| formula | symmetry | case | functional | remark | result |
|---|---|---|---|---|---|
| SbP5O14 | Pnma | nitrogen dopant on an oxygen site, Wyckoff 8d, x = 0.12, y = 0.5, z = 0.68 | r2SCAN with HSE06 band edges | - | trap level Et − Ev (-/0) 1.17 eV; trap depth Ec − Et (-/0) 5.15 eV |
| Li3BS3 | Pnma | Cl on S's site, site 8d at 0.08 0.59 0.24 | r2SCAN with HSE06 band edges | - | trap level Et − Ev (0/+) 2.90 eV; trap depth Ec − Et (0/+) 1.23 eV; trap level Et − Ev (-/0) 3.27 eV; trap depth Ec − Et (-/0) 0.87 eV |
| ZnAlAsSe | R3m | As vacancy | r2SCAN with HSE06 band edges | further charges may be stable | trap level Et − Ev (+/3+) 0.54 eV; trap depth Ec − Et (+/3+) 1.88 eV; trap level Et − Ev (-/+) 1.21 eV; trap depth Ec − Et (-/+) 1.20 eV; trap level Et − Ev (3-/-) 2.37 eV; trap depth Ec − Et (3-/-) 0.05 eV |
| BiInS3 | Pnma | tin dopant on a bismuth site | DD-RSH-CAM | - | trap level Et − Ev (-/+) 1.27 eV; trap depth Ec − Et (-/+) 1.02 eV |
| hafnon (HfSiO4) | - | aluminum in an interstitial position | HSE06 | - | trap level Et − Ev (+/3+) 4.87 eV; trap depth Ec − Et (+/3+) 2.36 eV; trap level Et − Ev (0/+) 6.26 eV; trap depth Ec − Et (0/+) 0.97 eV; trap level Et − Ev (3-/2-) 6.55 eV; trap depth Ec − Et (3-/2-) 0.69 eV |
| NaYRuH6 | F-43m | native ruthenium interstitial | DD-RSH-CAM | - | trap level Et − Ev (+/2+) 3.31 eV; trap depth Ec − Et (+/2+) 1.76 eV; trap level Et − Ev (0/+) 3.71 eV; trap depth Ec − Et (0/+) 1.36 eV; trap level Et − Ev (-/0) 5.03 eV; trap depth Ec − Et (-/0) 0.04 eV |
| InSbS | C2/m | hydrogen in an interstitial position | HSE06 | - | trap level Et − Ev (-/+) 0.93 eV; trap depth Ec − Et (-/+) 0.48 eV |
| β-HfMo2O8 | - | carbon dopant on an oxygen site, 8f site at (0.15, 0.16, 0.94) | HSE06 | - | trap level Et − Ev (2+/4+) 2.68 eV; trap depth Ec − Et (2+/4+) 1.69 eV; trap level Et − Ev (+/2+) 3.05 eV; trap depth Ec − Et (+/2+) 1.33 eV; trap level Et − Ev (0/+) 3.56 eV; trap depth Ec − Et (0/+) 0.82 eV |
| ordered Ga0.2Al0.8P | Imm2 | carbon dopant on a phosphorus site, 4d site at (0, 0.3, 0.75) | HSE06 | - | trap level Et − Ev (-/0) 0.07 eV; trap depth Ec − Et (-/0) 2.20 eV |
| KCdSb | P4/nmm | interstitial H | HSE06 | - | trap level Et − Ev (0/+) 0.36 eV; trap depth Ec − Et (0/+) 0.01 eV |
| tetragonal YNbO4 | I4_1/a | magnesium dopant on an yttrium site | DD-RSH-CAM | - | trap level Et − Ev (+/2+) 1.63 eV; trap depth Ec − Et (+/2+) 5.00 eV; trap level Et − Ev (-/+) 1.94 eV; trap depth Ec − Et (-/+) 4.69 eV |
| Sr3Ga2P4 | C2/c | strontium vacancy defect, 8f site at (0.12, 0.37, 0.54) | r2SCAN with HSE06 band edges | further charges may be stable | trap level Et − Ev (2-/2+) 0.13 eV; trap depth Ec − Et (2-/2+) 1.65 eV |
| marcasite-type FeSe2 | Pnnm | nitrogen dopant on a selenium site | r2SCAN with HSE06 band edges | further charges may be stable | trap level Et − Ev (0/+) 0.67 eV; trap depth Ec − Et (0/+) 0.92 eV; trap level Et − Ev (-/0) 0.94 eV; trap depth Ec − Et (-/0) 0.65 eV |
| Li3SmSb2 | P-3m1 | Sm vacancy | HSE06 | further charges may be stable; 4f levels left out | trap level Et − Ev (-/0) 0.00 eV; trap depth Ec − Et (-/0) 0.07 eV; trap level Et − Ev (2-/-) 0.02 eV; trap depth Ec − Et (2-/-) 0.06 eV; trap level Et − Ev (3-/2-) 0.04 eV; trap depth Ec − Et (3-/2-) 0.03 eV |
| Ag2VO2(AsO4) | P-1 | strontium dopant on a silver site, 2i site at (0.31, 0.6, 0.65) | r2SCAN with HSE06 band edges | further charges may be stable | trap level Et − Ev (0/+) 2.34 eV; trap depth Ec − Et (0/+) 0.56 eV |
| HfOS | P2_13 | native oxygen interstitial | HSE06 | - | trap level Et − Ev (0/2+) 0.58 eV; trap depth Ec − Et (0/2+) 3.43 eV; trap level Et − Ev (2-/0) 3.07 eV; trap depth Ec − Et (2-/0) 0.94 eV |